* Na<sub>2</sub>PaU<sub>2</sub>S<sub>6</sub> (sodium protactinium uranium sulfide) (C2/m): r2SCAN+rVV10 atomic volume 25.3 A^3/atom
* Y<sub>3</sub>Mg<sub>4</sub>Pt<sub>4</sub> intermetallic (Immm): r²SCAN atomic volume 20.8 A^3/atom
* Sc<sub>6</sub>Pd<sub>5</sub>In intermetallic (Immm): r²SCAN atomic volume 18.6 A^3/atom
* Rb<sub>2</sub>KU<sub>2</sub>O<sub>7</sub> (rubidium potassium uranium oxide) (Cmcm): r2SCAN+U atomic volume 17.7 A^3/atom
* C<sub>18</sub>H<sub>22</sub>I<sub>2</sub>N<sub>2</sub>O<sub>7</sub> (C2): r2SCAN+rVV10 atomic volume 10.2 A^3/atom
* KPaGeO<sub>5</sub> (C2/c): r²SCAN atomic volume 16.3 A^3/atom
* TaTeS (P2<sub>1</sub>/m): r2SCAN+rVV10 atomic volume 24.5 A^3/atom
* SrCaMnF<sub>6</sub> (strontium calcium manganese fluoride) (P312): r2SCAN+U atomic volume 15.6 A^3/atom
* Y3Mg4Pd4 (Immm): r²SCAN atomic volume 21.1 A^3/atom
* Sr<sub>2</sub>Cu<sub>4</sub>GeSi<sub>3</sub> (P-4m2): r²SCAN atomic volume 17.5 A^3/atom
* HfZrZn4 (Immm): r²SCAN atomic volume 16.8 A^3/atom
* Ti<sub>2</sub>Pd<sub>2</sub>Au intermetallic (Cmcm): r²SCAN atomic volume 15.9 A^3/atom
* NaMn<sub>2</sub>InBr<sub>6</sub> (sodium manganese indium bromide) (C2/c): r2SCAN+U+rVV10 atomic volume 32.9 A^3/atom
* Ca2Mg2GeSi (P4mm): r²SCAN atomic volume 23.4 A^3/atom
* WCoNi<sub>2</sub> intermetallic (I-4m2): r²SCAN atomic volume 11.6 A^3/atom
* La<sub>5</sub>In<sub>2</sub> intermetallic (C2/c): r²SCAN atomic volume 33.5 A^3/atom